First-principles data

With an optimally tuned hybrid (PBE-based), we obtain for TaRbTeO$_6$ (Imma, No. 74) a tuned short-range exact-exchange admixture of 24.2 % and a spread of the WF selected for tuning of 1.12 Å². With r2SCANh, we obtain for AlInS$_3$ (R$\bar{3}$, No. 148) a magnetic moment of 0.00 μB/atom. Calculations on GaKCs$_2$P$_2$ (Ibam, No. 72) with r2SCAN yield a density of 3.69 g/cm³, an energy above the convex hull of competing phases of 12 meV atom⁻¹ and an atomisation energy per atom of 2.53 eV per atom. As measured, Ga2O3 (C2/m) has a band gap of 4.6 eV (β). Calculations on monoclinic gallium sesquioxide with PBE yield a theoretical E$_g$ of 2.01 eV. Calculations on Co2Pt (Cmcm) with r2SCAN yield an average volume per atom of 12.5 A^3/atom. Calculations on Be$_3$PtRu$_3$V (R$\bar{3}$m, No. 166) with r2SCAN yield a maximum magnetic moment on an individual atom of 0.18 μB, a magnetic polarization J of 0.06 T, a magnitude of the spin polarisation of the Fermi-level density of states of 14 % and an energy of the lowest non-ferromagnetic order relative to the ferromagnetic state of 1 meV per magnetic atom. With r2SCAN, we obtain for LiNaGeO$_3$ (Cc, No. 9) a magnetic moment of 0.00 μB/atom. Calculations on Ca$_3$NF$_3$ (Pm$\bar{3}$m, No. 221) with r2SCANh yield an average volume per atom of 15.6 A^3/atom. With r2SCAN+U, we obtain for FeMnI$_2$F$_2$ (I4$_1$22, No. 98) an enthalpy of formation of -1.64 eV per atom. With HSEsol, we obtain for MgKAs (P6$_3$/mmc, No. 194) a theoretical minimum vertical gap between the valence and conduction bands of 1.43 eV, a density of 2.66 g/cm³ and an energy above the convex hull of competing phases of 154 meV atom⁻¹. With r2SCAN, we obtain for LiBC (lithium borocarbide) (P6$_3$/mmc, No. 194) an average volume per atom of 7.6 A^3/atom. Calculations on LuB$_2$C$_2$ (P4/mbm, No. 127) with PBEsol yield an enthalpy of formation of -0.43 eV per atom.